Computed values

Formula  Space group  Case  Theory  Remark  Result
Cu3Mg2SbO6  C2/m, No. 12  -  r2SCAN meta-GGA  -  volume 11.8 Å³ per atom
Zr2Hg3  I4/mmm, No. 139  -  GGA-PBEsol  -  density 12.67 g/cm³; energy above competing phases 5 meV/atom; states at Fermi level 0.79 per eV per atom
MgNi2As2(103) slab  I4/mmm, No. 139  non-spin-polarized  r2SCAN meta-GGA  -  work function 4.62 eV
W2SiS6  P2  -  r2SCAN+rVV10  -  density 4.76 g/cm³; energy above competing phases 29 meV/atom; cohesive energy 5.29 eV/atom
CsTi9AlSn2Sb4  P-6m2, No. 187  -  r2SCAN+rVV10  the magnetic order is undecided  net moment 0.02 μB per atom
W3PtC2  P-6m2, No. 187  -  r2SCAN meta-GGA  -  density 17.57 g/cm³; cohesive energy 7.61 eV/atom; states at Fermi level 0.271 per eV per atom
La2CoHfO6  P21/c, No. 14  -  r2SCAN+U  -  largest atomic moment 2.57 μB; lead of parallel spins over the best other order -59 meV per magnetic atom
WNiPt(110) slab  Imm2, No. 44  non-spin-polarized  r2SCAN meta-GGA  -  work function 5.22 eV
LiInSe2  I41/amd, No. 141  -  r2SCAN meta-GGA  -  shear modulus 30 GPa; Young's modulus 73 GPa
Lu2(CN2)3  C2/m  -  r2SCAN meta-GGA  -  net moment 0.00 μB per atom
FeSn2(CN)6  P-3  -  HSE06 hybrid DFT  -  theoretical least direct gap 4.87 eV
Ca16SmCu31O64  P-1  -  r2SCAN meta-GGA  4f moments left out  net moment 0.00 μB per atom
BaLa2BC2O  Cmcm, No. 63  -  r2SCAN meta-GGA  -  shear modulus 36 GPa; Young's modulus 95 GPa
Sc3AlO6  R-3, No. 148  -  r2SCAN+rVV10  -  volume 10.9 Å³ per atom
LiSn2Te3  P4/mmm  -  r2SCAN+rVV10  -  bulk modulus 43 GPa
HoSnGe  Cmcm  -  r2SCAN meta-GGA  -  bulk modulus 73 GPa